compound; symmetry; functional; theoretical E_gap [eV]; measured
orthorhombic WMo2Ni3Pd3; Ama2; r²SCAN; 0.00; -
monoclinic LiAgP2S6; C2/m; an optimally tuned hybrid with spin-orbit coupling; 3.04; -
tetragonal Bi2Si4O11; P4_2/m; HSE06; 5.71; -
Mn15Si8O32; P1; r2SCAN+U; 0.18; -
TiO2; C2/m; r2SCANh; 3.44; TiO2 (phase not stated): band gap 3.2 eV (pure)
rhombohedral CeThO4; R-3m; HSE06; 3.64; -
tetragonal Rh4PtCu4Zn7Ge2; P4/mmm; r²SCAN; 0.00; -
monoclinic Cs2Cd2O3; P2_1/c; G0W0 with spin-orbit coupling; 2.33; -
tetragonal CsCa3SiAs; P4/nmm; r²SCAN; 1.14; -
tetragonal BaSi2S5; I-42d; HSE06; 3.91; -
hexagonal K12OS5; P-62m; HSE06; 3.14; -
tetragonal CuMg8Zn6AlSe16; I-42m; HSE06; 2.24; -
tetragonal MgNi2H3; I4/mmm; r²SCAN; 0.00; -
cubic KPaO3; Pm-3m; r2SCAN+rVV10; 3.44; -
cubic Cu2Au3; P4_132; r²SCAN; 0.00; -
monoclinic LuTe2; C2/m; HSE06; 0.69; -
hexagonal RhPtSb2; P-6m2; r²SCAN; 0.00; -
orthorhombic As4O6; Cmcm; HSE06; 5.28; As4O6 (monoclinic, P21/c): band gap 4.0 eV
tetragonal BiCuI4; P4_122; HSE06; 2.25; -
monoclinic Zn5SnS6; C2/m; HSE06; 2.33; -
CsNaGeSi5As6; P21/m; HSE06; 1.88; -
trigonal HfSeS; P-3m1; HSE06; 1.07; -
hexagonal ZnMoN2; P6_3/mmc; r²SCAN; 0.76; -
trigonal NaNb9C6Se6; P-31m; r²SCAN; 0.00; -